DFT results

amorphous indium gallium zinc oxide with an atomic ratio of In:Ga:Zn = 2:1:2, O atom (bonded to 2 In and 1 Zn; 2.82 Å from the defect) at interstitial H (charge -1; as a hydroxyl; nearest metals In at 2.6 Å, Zn at 2.6 Å, Zn at 2.6 Å, In at 2.7 Å and In at 2.8 Å); r²SCAN (remark: such values missed their lab check; a learned potential made the glass; it may ionize in a larger cell; metals trap two of the electrons, and in HSE06 such forms are almost never as stable as charge +1); quadrupole coupling C_Q of ¹⁷O: 5.23 MHz; field-gradient asymmetry η: 0.48
the reaction HCOOH* → HCO* + OH* on Ru(0001) precovered with 1.3 dmbd per nm², 1.59 nm² cell, dmbd: 2,3-dimethylbutadiene; harmonic transition-state theory on rev-vdW-DF2 (remark: this method missed its lab check on clean surfaces' barriers); log10 of the forward rate constant in s⁻¹ (200 °C): 10.5; log10 of the forward rate constant in s⁻¹ (300 °C): 10.8; log10 of the forward rate constant in s⁻¹ (400 °C): 11.0
Ga2O3 in the amorphous state, O atom (bonded to 3 Ga; 2.54 Å from the defect) at an O vacancy holding one H (charge -1; as H on metal; the missing O was bonded to 3 Ga; nearest metals Ga at 1.5 Å, Ga at 1.8 Å, Ga at 2.2 Å, Ga at 3.3 Å and Ga at 3.4 Å); r²SCAN (remark: not checked against measurements; a learned potential made the glass; metals trap two of the electrons; without the cell's charged background, about 0.2 eV higher per unit of positive charge; with the core hole its sign may differ); initial-state O 1s binding-energy shift (relative to its element's mean in the defect-free film): 0.21 eV; initial-state O 1s binding-energy shift (relative to the same atom without the defect): -0.27 eV
H interstitial near the amorphous Al2O3/monolayer MoS2 interface, distance to interface 1 = 0.4 Å, in a-Al2O3, CN(O) = 1 at q = +1, CN(S) = 1 at q = -1; HSE06+D3(BJ) (remark: one site in one model; one charge is only metastable; this method missed its lab check); transition level above valence band of monolayer MoS2 (+1/-1): 2.72 eV; transition level below conduction band of monolayer MoS2 (+1/-1): -0.60 eV; transition level above valence band of amorphous Al2O3 (+1/-1): 3.28 eV; transition level below conduction band of amorphous Al2O3 (+1/-1): 2.16 eV
amorphous Ga-Zn oxide (Ga:Zn = 1:5), Zn atom (bonded to 4 O; 3.64 Å from the defect) at interstitial H (charge -1; as H on metal; nearest metals Zn at 1.6 Å, Zn at 1.8 Å, Zn at 3.0 Å, Zn at 3.0 Å and Zn at 3.2 Å); r²SCAN (remark: such values missed their lab check; a learned potential made the glass; usually not the lowest form at this charge); quadrupole coupling C_Q of ⁶⁷Zn: 6.2 MHz; field-gradient asymmetry η: 0.80
amorphous In-Ga oxide (In:Ga = 2:1), O atom (bonded to 3 In; 3.76 Å from the defect) at interstitial H (charge +1; as a hydroxyl; nearest metals In at 2.5 Å, In at 2.5 Å, In at 2.8 Å, In at 3.0 Å and In at 3.1 Å); HSE06 on r2SCAN geometries (remark: such values missed their lab check; a learned potential made the glass); quadrupole coupling C_Q of ¹⁷O: 5.95 MHz
magnesium monoxide (MgO) (space group Fm-3m, No. 225), Ga(Mg)-Ga(Mg) complex, lowest formation energy configuration for each q; HSE (remark: the pair may not be bound; not checked against measurements); relaxation volume (charge -2, Fermi level at the valence band top): 29.8 Å³; relaxation volume (charge -2, Fermi level at the conduction band bottom): 9.1 Å³; slope of the formation energy with tensile biaxial strain in the (001) plane (charge -2, Fermi level at the valence band top, minimum over orientations): -433 meV/%; slope of the formation energy with tensile biaxial strain in the (001) plane (charge -2, Fermi level at the valence band top, maximum over orientations): -418 meV/%; slope of the formation energy with tensile strain under uniaxial stress along [110] (charge -2, Fermi level at the valence band top, minimum over orientations): -254 meV/%; slope of the formation energy with tensile strain under uniaxial stress along [110] (charge -2, Fermi level at the valence band top, maximum over orientations): -159 meV/%
diamond (carbon), O(C)-O(C) complex, charge -1, spin 1/2, about Cs symmetry, nucleus: C with 3 C at 1.48 to 1.49 Å, with the most spin; PBEsol on HSE06 geometries; isotropic ¹³C hyperfine coupling a: 109 MHz; axial ¹³C hyperfine coupling b (A∥ = a + 2b): 49.9 MHz; net spin on the atom (in its Voronoi cell): 0.423 electrons